DFT results

r2SCAN meta-GGA gives K2Sr(SO4)2 (R-3m) a shear modulus of 23 GPa and a Young's modulus of 61 GPa.

r2SCAN meta-GGA predicts that the Zr-Ni compound Zr7Ni3 (P63mc) has a ratio of the density of states at the Fermi level to its mean on the emptier side of 1.063 and a mean density of states on the emptier side of 1.00 per eV per atom.

r2SCAN meta-GGA gives orthorhombic TiLaO3 (Pnma) a net moment of 0.00 μB per atom. When TiLaO3 (phase not stated) is measured, the saturation moment per atom is 0.0014 μB (polycrystal, 4.2 K, weak ferromagnet, approximate value).

r2SCAN+rVV10 predicts that the (100) facet of rock-salt BaO (Fm-3m) has a surface energy of 0.53 J/m².

PBEsol+DMFT at 600 K gives Ni4Ta2O9 (P-3c1) a magnetic ions' share of the states at the poorer edge of the gap by DMFT, taken as 0 if there is no gap or a wide band sets it of 11 %.

r2SCAN meta-GGA gives half-Heusler TiIrSb (F-43m) a density of 10.40 g/cm³ and a cohesive energy of 5.72 eV/atom.

r2SCAN+rVV10 predicts that the (101) surface of Mg2CdTe3 (Cc) has a surface energy of 0.44 J/m².

r2SCAN+rVV10 predicts that TiO(SO4)·H2O (P212121) has an energy of formation of -1.92 eV per atom.

HSE06 hybrid DFT predicts that ScAsO3 (Pnma) has a theoretical least direct gap of 3.71 eV, a density of 4.70 g/cm³ and an energy above competing phases of 105 meV/atom.

the RPA on formation and cohesion (on r2SCAN's orbitals) gives the Ca-Cu-In compound Ca2CuIn3 (Cm) (remark: from fcc In) a formation energy by the RPA of -0.36 eV per atom.

HSE06, with r2SCAN's spin-orbit correction predicts that RhSbAs (P21/c) has a theoretical band gap in the cell of 0.55 eV. Experimentally, it has a band gap of 0.4 eV (ceramic, 300 to 500 K, approximate thermal gap, sintered sample, resistivity vs temperature).

diffusion Monte Carlo on cohesion (with LDA's fixed nodes) predicts that the zinc beryllium selenide ZnBe3Se4 (P-43m) has a cohesive energy by diffusion Monte Carlo of 3.58 eV per atom.

r2SCAN meta-GGA gives the Mn-Fe compound Mn3Fe26 (R3m) a volume of 12.1 Å³ per atom.

r2SCAN meta-GGA predicts that the (130) facet of Ti4CN2 (Cmcm) has a work function of 3.38 eV.

r2SCAN with independent particles and HSE06's gap, at long wavelengths predicts that ZnCaOS (P63mc) (gap: HSE06, wavelength: 589, thickness: 500) has a long-wave refractive index by independent particles of 2.08 and a long-wave birefringence by independent particles of 0.099.

r2SCAN meta-GGA gives the Y-Os-Ga compound Y2OsGa3 (P63/mmc) a bulk modulus of 115 GPa.

r2SCAN+rVV10 predicts that the (11-23) surface of PaV3O6 (R3) (remark: may be polar) has a surface energy of 1.75 J/m².

r2SCAN meta-GGA gives the samarium rhodium germanide Sm3Rh2Ge3 (Cmcm) a density of 8.64 g/cm³, an energy above competing phases of 10 meV/atom and a states at Fermi level of 0.50 per eV per atom.

r2SCAN meta-GGA predicts that the Na-In-Sn compound NaInSn2 (P212121) has an energy of formation of -0.21 eV per atom.

r2SCAN meta-GGA gives the (312) facet of titanium antimonide TiSb2 (I4/mcm) a surface energy of 0.91 J/m².

r2SCAN, harmonic gives Zn4O3S (Pmn21) a lowest optical phonon at Γ (negative if imaginary) by r2SCAN of 80 cm⁻¹, a highest phonon at Γ without the LO shift by r2SCAN of 526 cm⁻¹, a lowest phonon among the waves that double the cell (negative if imaginary) by r2SCAN of 53 cm⁻¹, a most imaginary phonon (negative, or 0 if there is none) by r2SCAN of 0 cm⁻¹, a top of the phonon spectrum by r2SCAN of 546 cm⁻¹ and a mean phonon frequency by r2SCAN of 286 cm⁻¹.

r2SCAN+rVV10 predicts that In2GeI8 (C2/m) has an energy of formation of -0.50 eV per atom.

HSE06 hybrid DFT predicts that NaGeBO4 (I-4) has a theoretical least direct gap of 6.89 eV and a theoretical band gap with spin-orbit coupling of 6.53 eV.

r2SCAN meta-GGA predicts that LiNbO3-type ZnSnO3 (R3c) has a mean linear thermal expansion at 300 K in the full quasi-harmonic approximation by r2SCAN of 7.6 10⁻⁶/K and a share of the positive part of the expansion at 300 K that modes with a negative Grüneisen parameter cancel, by r2SCAN of 0.00 %.